Calculated properties

compound	case	method	remark	result
a-SiO2	holes trapped by the film itself	HSE	this method failed its lab check; a learned potential made the glass; HSE06 spreads holes too much in silica; often metastable	CTL standard deviation across sites, (+2/+1), relative to E_VBM 0.21 eV
a-InGaZnO4	point defect P_Ga	HSE	this method failed its lab check; a learned potential made the glass; only 2 of 6 sites gave a value	CTL standard deviation across sites, (+1/0), relative to E_VBM 0.23 eV
a-La2Si2O7	point defect Ag_i	HSE	this method failed its lab check; a learned potential made the glass; the carrier often lies away from the defect	CTL standard deviation across sites, (+3/+2), relative to E_VBM 0.49 eV; CTL standard deviation across sites, (+3/+1), relative to E_VBM 0.19 eV
a-AlN	point defect Ir_Al	HSE	this method failed its lab check in oxides; a learned potential made the glass	CTL standard deviation across sites, (+2/+1), relative to E_VBM 0.25 eV; CTL standard deviation across sites, (+1/0), relative to E_VBM 0.37 eV; CTL standard deviation across sites, (0/-1), relative to E_VBM 0.23 eV; CTL standard deviation across sites, (-1/-2), relative to E_VBM 0.49 eV; CTL standard deviation across sites, (0/-2), relative to E_VBM 0.34 eV